With r2SCAN, we obtain for cuprite-type silver oxide a computed lowest direct band-gap energy E_dir of 0.221 eV. In the lab, Ag2O (Pn-3m) shows a band gap of 1.2 eV (300 K).